Simulation summary

gas-phase Pt⁻ loss from Pt(CO)⁻ with CO as the neutral fragment was studied in ωB97M-V//ωB97X-D3(BJ) (remark: not checked against measurements; includes a large, rough spin-orbit shift), where its ΔE of dissociation at 0 K equals 1.77 eV.
GeF4(NH3)⁻(g, loosely bound complex) → GeF4⁻(g) + NH3(g) was studied in ωB97M-V//ωB97X-D3(BJ) (remark: not checked against measurements), where its ΔE of dissociation at 0 K equals 0.28 eV.
the gas-phase dissociation AlF2Cl⁺ → AlF2⁺ + Cl was studied in ωB97M-V//ωB97X-D3(BJ) (remark: not checked against measurements), where its ΔE of dissociation at 0 K equals 1.42 eV.
the gas-phase dissociation InCl(OiPr)⁺ → In(OiPr)⁺ + Cl was studied in ωB97M-V//ωB97X-D3(BJ) (remark: not checked against measurements; the ion is at best metastable), where its ΔE of dissociation at 0 K equals 2.79 eV.
Within ωB97M-V//ωB97X-D3(BJ), the gas-phase dissociation RhCp(C4H6)⁻ → RhCp⁻ + 1,3-C4H6 (ligand: butadiene) (remark: not checked against measurements; the ion is at best metastable) is found to have a ΔE of dissociation at 0 K of 2.34 eV.
the gas-phase dissociation GaMe2(acac)⁻ → GaMe(acac) + CH3⁻ (acac: acetylacetonato) was studied in ωB97M-V//ωB97X-D3(BJ) (remark: not checked against measurements), where its ΔE of dissociation at 0 K equals 3.67 eV.
Within ωB97M-V//ωB97X-D3(BJ), the dissociation of Rh(CO)(PF3)⁺ into Rh(CO)⁺ and PF3 in the gas phase (remark: not checked against measurements; unsure, as CCSD(T) disagrees) is found to have a ΔE of dissociation at 0 K of 1.45 eV.
Within ωB97M-V//ωB97X-D3(BJ), the gas-phase unimolecular decomposition of the AsFBr2 cation to AsFBr + Br⁺ (remark: not checked against measurements) is found to have a ΔE of dissociation at 0 K of 4.02 eV.
Within ωB97M-V//ωB97X-D3(BJ), the gas-phase dissociation Hf(CF3)(OMe)3⁺ (rearranged) → Hf(CF3)(OMe)2 + OCH3⁺ (rearranged) (remark: not checked against measurements) is found to have a ΔE of dissociation at 0 K of 3.90 eV.
Within ωB97M-V//ωB97X-D3(BJ), the gas-phase dissociation Si(CF3)F⁺ → SiF + CF3⁺ (remark: not checked against measurements) is found to have a ΔE of dissociation at 0 K of 2.34 eV.
Within ωB97M-V//ωB97X-D3(BJ), the In(NH2)2⁻ + NH2 dissociation channel of gas-phase In(NH2)3⁻ (remark: not checked against measurements) is found to have a ΔE of dissociation at 0 K of 1.73 eV.
Within ωB97M-V//ωB97X-D3(BJ), the gas-phase dissociation MoCp2(OH)⁻ → MoCp2⁻ + OH (remark: not checked against measurements) is found to have a ΔE of dissociation at 0 K of 3.35 eV.
Within ωB97M-V//ωB97X-D3(BJ), the dissociation of HNCO⁺ into CO⁺ and NH in the gas phase (parent molecule: isocyanic acid) (remark: not checked against measurements) is found to have a ΔE of dissociation at 0 K of 6.46 eV.
Within ωB97M-V//ωB97X-D3(BJ), the gas-phase dissociation ZnMe(OH)⁺ → Zn(OH) + CH3⁺ (remark: not checked against measurements) is found to have a ΔE of dissociation at 0 K of 2.86 eV.
the gas-phase dissociation Hf(MeCp)2⁺ → Hf(MeCp) + MeCp⁺ was studied in ωB97M-V//ωB97X-D3(BJ) (remark: not checked against measurements; a ground state's spin is unsure), where its ΔE of dissociation at 0 K equals 7.40 eV.
the gas-phase dissociation AsH2(NCO)⁻ → AsH(NCO)⁻ + H was studied in ωB97M-V//ωB97X-D3(BJ) (remark: not checked against measurements), where its ΔE of dissociation at 0 K equals 1.94 eV.
Within ωB97M-V//ωB97X-D3(BJ), the gas-phase unimolecular decomposition of the CoH(CO) cation to Co(CO) + H⁺ (remark: not checked against measurements; a ground state's spin is unsure; spin-contaminated) is found to have a ΔE of dissociation at 0 K of 8.39 eV.
Within ωB97M-V//ωB97X-D3(BJ), the unimolecular decomposition of the free HfHCl2 cation to Cl + HfHCl⁺ (remark: not checked against measurements) is found to have a ΔE of dissociation at 0 K of 5.00 eV.
the gas-phase dissociation GaMe2(OSiH3)⁻ → GaMe2 + SiH3O⁻ was studied in ωB97M-V//ωB97X-D3(BJ) (remark: not checked against measurements), where its ΔE of dissociation at 0 K equals 1.96 eV.
Within ωB97M-V//ωB97X-D3(BJ), AlCl(OH2)⁺ → H2O⁺ + AlCl (gas phase) (remark: not checked against measurements) is found to have a ΔE of dissociation at 0 K of 5.08 eV.
the Ir(SiH3)(CO)2⁻ + CO dissociation channel of gas-phase Ir(SiH3)(CO)3⁻ was studied in ωB97M-V//ωB97X-D3(BJ) (remark: not checked against measurements), where its ΔE of dissociation at 0 K equals 1.78 eV.
the dissociation of Ru(CO)5⁺ into Ru(CO)4⁺ and CO in the gas phase was studied in ωB97M-V//ωB97X-D3(BJ) (remark: not checked against measurements; far from the other functionals), where its ΔE of dissociation at 0 K equals 1.03 eV.
the gas-phase dissociation PbH4⁺ (in loosely held pieces) → PbH3⁺ + H was studied in ωB97M-V//ωB97X-D3(BJ) (remark: not checked against measurements), where its ΔE of dissociation at 0 K equals 1.91 eV.
Within ωB97M-V//ωB97X-D3(BJ), the gas-phase dissociation Hf(OMe)3(SMe)⁺ → Hf(OMe)2(SMe)⁺ + OCH3 (remark: not checked against measurements) is found to have a ΔE of dissociation at 0 K of 3.22 eV.
the gas-phase dissociation LuOCl⁻ → LuO + Cl⁻ was studied in ωB97M-V//ωB97X-D3(BJ) (remark: not checked against measurements), where its ΔE of dissociation at 0 K equals 2.60 eV.
Within ωB97M-V//ωB97X-D3(BJ), IrOCl⁻ formation by gas-phase elimination of atomic O from IrO2Cl⁻ (remark: not checked against measurements; unsure, as CCSD(T) disagrees; a ground state's spin is unsure) is found to have a ΔE of dissociation at 0 K of 4.64 eV.
the gas-phase dissociation ZnMe2(NMe3)⁺ → ZnMe2 + NMe3⁺ was studied in ωB97M-V//ωB97X-D3(BJ) (remark: not checked against measurements), where its ΔE of dissociation at 0 K equals 0.57 eV.
Within ωB97M-V//ωB97X-D3(BJ), the gas-phase dissociation Rh(EtCp)(C2H4)2⁺ → Rh(C2H4)2⁺ + EtCp (remark: not checked against measurements; a ground state's spin is unsure) is found to have a ΔE of dissociation at 0 K of 3.67 eV.
the gas-phase dissociation Mo(NtBu)(NH2)⁺ → Mo(NH2) + NtBu⁺ (rearranged) was studied in ωB97M-V//ωB97X-D3(BJ) (remark: not checked against measurements; a structure keeps a stray imaginary mode), where its ΔE of dissociation at 0 K equals 3.97 eV.
the gas-phase dissociation WS⁻ → W + S⁻ was studied in ωB97M-V//ωB97X-D3(BJ) (remark: not checked against measurements; includes a large, rough spin-orbit shift; a ground state's spin is unsure), where its ΔE of dissociation at 0 K equals 4.57 eV.
MoF2Cl2⁻ formation by gas-phase elimination of atomic Cl from MoF2Cl3⁻ was studied in ωB97M-V//ωB97X-D3(BJ) (remark: not checked against measurements), where its ΔE of dissociation at 0 K equals 3.60 eV.
the gas-phase dissociation RhMe(CO)⁻ → Rh(CO)⁻ + CH3 was studied in ωB97M-V//ωB97X-D3(BJ) (remark: not checked against measurements), where its ΔE of dissociation at 0 K equals 2.67 eV.